Calculated properties

Q: What does HSE06 hybrid DFT give for a Ta interstitial defect (Ta_{i}) in monoclinic HfO2 (charge +2, spin 1/2, about C1 symmetry, nucleus: O with 1 Ta at 2.10 Å and 3 Hf at 2.13 to 2.21 Å, 2.1 Å from the atom with the most spin)?
A: The ¹⁷O A-tensor eigenvalue of smallest magnitude is 2.74 MHz, the principal component of A(¹⁷O) with the second-largest magnitude is 6.48 MHz, the ¹⁷O HFC principal value A_ii (greatest in magnitude) is -11.7 MHz and the core correction A_1c to the ¹⁷O Fermi-contact hyperfine coupling is 2.14 MHz.

Q: What does HSE06 hybrid DFT give for a native Ga interstitial (Ga_{i}) in ZnGaInO4 (P2/m, monoclinic) (Ga and Zn ordered in rows, charge +2, spin 1/2, about Cs symmetry, nucleus: O with 1 Zn at 2.04 Å and 3 In at 2.10 to 2.16 Å, 2.1 Å from the atom with the most spin, mean of 2 alike) (remark: this charge is never the stable one)?
A: The ¹⁷O A-tensor eigenvalue of smallest magnitude is -61.7 MHz, the principal component of A(¹⁷O) with the second-largest magnitude is -61.9 MHz, the ¹⁷O HFC principal value A_ii (greatest in magnitude) is -99.5 MHz and the core correction A_1c to the ¹⁷O Fermi-contact hyperfine coupling is 9.43 MHz.

Task: estimate the HSE06 hybrid DFT result for a C–P defect pair (CO–PSi) in alpha-quartz SiO2 (charge 0, spin 1/2, about C1 symmetry, nucleus: O with 1 P at 1.57 Å and 1 Si at 1.64 Å, 2.65 Å from the atom with the most spin).
Answer: ¹⁷O A-tensor eigenvalue of smallest magnitude -21.0 MHz, principal component of A(¹⁷O) with the second-largest magnitude -21.4 MHz, ¹⁷O HFC principal value A_ii (greatest in magnitude) -39.8 MHz and core correction A_1c to the ¹⁷O Fermi-contact hyperfine coupling 4.29 MHz

Q: What does HSE06 hybrid DFT give for substitutional P on the Al site (PAl) in α-Al2O3 (charge -3, spin 1/2, about C1 symmetry, nucleus: O with 3 Al at 1.77 to 1.83 Å, 2.38 Å from the atom with the most spin) (remark: this charge is never the stable one)?
A: The ¹⁷O A-tensor eigenvalue of smallest magnitude is -66.1 MHz, the principal component of A(¹⁷O) with the second-largest magnitude is -66.2 MHz, the ¹⁷O HFC principal value A_ii (greatest in magnitude) is -104 MHz and the core correction A_1c to the ¹⁷O Fermi-contact hyperfine coupling is 9.37 MHz.

Task: estimate the HSE06 hybrid DFT result for an oxygen divacancy (VO–VO) in cubic Y2O3 (charge +1, spin 1/2, about C2 symmetry, nucleus: O with 4 Y at 2.18 to 2.35 Å, 5.45 Å from the atom with the most spin, mean of 2 alike).
Answer: ¹⁷O A-tensor eigenvalue of smallest magnitude -5.08 MHz, principal component of A(¹⁷O) with the second-largest magnitude -5.12 MHz, ¹⁷O HFC principal value A_ii (greatest in magnitude) -7.90 MHz and core correction A_1c to the ¹⁷O Fermi-contact hyperfine coupling 0.64 MHz